Simulation summary

## ordered KCl0.5Br0.5 [No. 166]
r2SCAN results
CBM effective mass: 0.42 mₑ

## In2YAlN4 [No. 6]
PBEsol results
CBM effective mass: 0.12 mₑ

## InScO3 [P2/m]
PBE results
CBM effective mass: 0.25 mₑ

## K2Te [No. 225]
TASK results
CBM effective mass: 0.39 mₑ

## Sr2ZrSnO6 [I4/m]
LDA (VWN) results
CBM effective mass: 0.51 mₑ

## monoclinic In2Ge2O7, uniaxially strained by -1.6% along [100]
PBE results
CBM effective mass: 0.23 mₑ

## PbGe2Te3 [P-3m1]
PBE results
CBM effective mass: 0.10 mₑ

## BaSrHf2O6 [P4/mmm], +1% uniaxial strain along [001]
PBEsol results
CBM effective mass: 0.47 mₑ

## Bi2Al4O9 [No. 55], (001)-plane biaxial strain: +2%
PBE results
CBM effective mass: 0.59 mₑ

## CdPbTe2 [P-4m2]
PBEsol results
CBM effective mass: 0.23 mₑ

## Na4SSe [P4/mmm], +1% biaxial strain in the (001) plane
PBEsol results
CBM effective mass: 0.25 mₑ

## LiZnPSe4 [No. 82]
BLYP results
CBM effective mass: 1.05 mₑ

## Sr2HfZrO6 [No. 25], at a pressure of 6 GPa
optB88-vdW results
remark: doubtful
CBM effective mass: 0.50 mₑ

## zinc-blende ZnSe [F-43m], +1.2% uniaxial strain along [110]
GLLB-SC results
CBM effective mass: 0.12 mₑ
measured: unstrained ZnSe (F-43m): electron mass 0.142 m_e (from low-temperature measurements)

## YSiGeNbO8 [No. 119]
PBE results
CBM effective mass: 2.34 mₑ

## Na2TaNbO6 [No. 146], (0001)-plane biaxial strain: +1%
AM05 results
CBM effective mass: 0.69 mₑ